MACE-MPA-0 (machine-learned potential) gives tetragonal Al<sub>8</sub>Cu<sub>2</sub>RuCo (I4/mmm, no. 139) (remark: doubtful: the cell and its end members may not have kept one structure) a RuCuAl<sub>4</sub>–CoCuAl<sub>4</sub> mixing energy (P4/mmm endmembers as reference) of 1.149 meV atom⁻¹.

DFT (PBE) gives bcc W a density of electronic states g(E) within roughly 0.4 eV on either side of the Fermi level of 0.480 states/eV per atom.

MACE-MPA-0 (machine-learned potential) gives cubic Ga<sub>4</sub>As<sub>3</sub>P (P-43m, no. 215) a G<sub>Hill</sub> of 38.43 GPa, a VRH-averaged elastic modulus E of 97.70 GPa, a GaAs–GaP mixing energy (F-43m endmembers as reference) of 2.561 meV atom⁻¹, a ν<sub>VRH</sub> of 0.271, a calculated Vickers hardness (empirical relation) of 5.804 GPa and a polycrystalline P-wave velocity of 5.024 km s⁻¹.

PW91 gives the (001) surface of Rh (Fm-3m) (5.7 Å film) a density of electronic states g(E) within roughly 0.2 eV on either side of the Fermi level of 1.602 states/eV per atom.

revPBE+D3(BJ) predicts that Ba3Al3Si2Ge (R32) has a density of electronic states g(E) within roughly 0.4 eV on either side of the Fermi level of 0.522 states/eV per atom.

DFT (PBE) gives a tetragonal Al<sub>2</sub>PAs(100) slab (P-4m2, no. 115) (film 17.9 angstroms in thickness) a nearest-neighbor distance averaged over all atoms of 2.410 angstrom, a film thickness (nucleus to nucleus) of 16.50 angstrom and a minimum nearest-neighbour distance of 2.345 angstrom.

MS2 predicts that a 2D form of rhombohedral NbBiSn<sub>2</sub>O<sub>6</sub> (R3, no. 146) (2 layers thick) has a hole effective mass (harmonic mean over directions) of 0.625 m₀.

r2SCAN+rVV10 gives a 2D form of monoclinic Hf<sub>2</sub>SSe<sub>3</sub> (Pm, no. 6) (layer count 1) a CBM depth below vacuum of 5.0 eV.

DFT (PBEsol) gives a trigonal HgSrBaAs<sub>2</sub>(11-20) slab (P3m1, no. 156) (film 9.2 angstroms in thickness) an ionization potential (IP) of 3.9 eV.

r2SCAN meta-GGA gives a C substitutional on N (CN) in H<sub>4</sub>NF-I (1-in-6 replacement) a net spin magnetization integrated over the cell of 1 μ_B and a largest local magnetic moment (spin contribution) of 0.424 μ_B.

SevenNet-0 (machine-learned potential) gives a neutral N vacancy in NaScNCl (R3m) (52-atom cell, from the pure elements) a defect formation enthalpy ΔH<sub>f</sub> of 3.7 eV.

DFT-LDA predicts that monoclinic MoW<sub>2</sub>S<sub>5</sub>Se (Cm, no. 8) has a calculated band-gap energy of 0.7 eV.

DFT-LDA gives a 2D form of tetragonal SnF<sub>4</sub> (I4/mmm, no. 139) (layer count 1) a calculated band-gap energy of 4.0 eV.

MACE-MPA-0+D3(BJ) (machine-learned potential) predicts that a neutral Cl-site vacancy (VCl) (site 3 of 4) in monoclinic TiHfCl<sub>8</sub> (P2, no. 3) (30-atom host supercell, chemical potentials taken from the elemental phases) has a defect formation enthalpy ΔH<sub>f</sub> of 2.2 eV.

In the lab, bulk MoO3 (Pnma) shows a band gap of 2.9 eV (direct). PBE0@PBE predicts that a 2D form of MoO<sub>3</sub>-II (P2<sub>1</sub>/m, no. 11) (3 layers thick) has a calculated band-gap energy of 4.0 eV.

When CaSeO4 (phase not stated) is measured, the formation enthalpy is -1.935 eV/atom. DFT (PBE) predicts that CaSeO4 (I41/a) has an E<sub>form</sub> of -1.6 eV per atom.

HSE06@PBE predicts that a trigonal AlIn<sub>2</sub>P<sub>3</sub>(11-20) slab (P3m1, no. 156) (film 8.1 angstroms in thickness) has a calculated band-gap energy of 2.1 eV.

DFT (PBE) gives a tetragonal FeLiP(100) slab (P4/nmm, no. 129) (film 9.2 angstroms in thickness) (remark: doubtful) a surface energy σ of 1.6 J/m².

DFT-LDA predicts that a gamma-AlLiO<sub>2</sub>(001) slab (film 4.7 angstroms in thickness) has a CBM depth below vacuum of 2.9 eV.

PET-OMat-S (machine-learned potential) gives orthorhombic Mo<sub>2</sub>Ta<sub>4</sub>SiCN<sub>4</sub> (Imm2, no. 44) (remark: doubtful: the cell and its end members may not have kept one structure) a Ta<sub>2</sub>MoCN<sub>2</sub>–Ta<sub>2</sub>MoSiN<sub>2</sub> mixing energy (Amm2 endmembers as reference) of 153.6 meV atom⁻¹.

DFT (PBE) predicts that trigonal NbTa<sub>2</sub>C<sub>3</sub> (P-3m1, no. 164) has a density of electronic states g(E) within roughly 0.4 eV on either side of the Fermi level of 0.339 states/eV per atom.

DFT (PBEsol) predicts that monoclinic Si<sub>3</sub>Ge<sub>3</sub>N<sub>8</sub> (Pm, no. 6) has a crystallographic density D<sub>x</sub> of 4.316 g cm⁻³, a nearest-neighbor distance averaged over all atoms of 1.762 angstrom, a lattice parameter along the a axis of 7.813 angstrom, a lattice constant b of 2.994 angstrom, a c of 7.845 angstrom and an angle β between the conventional lattice vectors a and c of 119.7 deg.

r2SCAN meta-GGA predicts that an orthorhombic B<sub>3</sub>NP<sub>2</sub>(100) slab (Imm2, no. 44) (film 9.0 angstroms in thickness) has an ionization potential (IP) of 5.9 eV.

DFT-LDA gives As substituting for Si in C54 TiSi2 (Fddd) (under +2.4% of biaxial strain in the (001) plane, 1 in 24) (remark: doubtful: it includes the strain energy of another functional's geometry) a substitutional energy of -0.3 eV.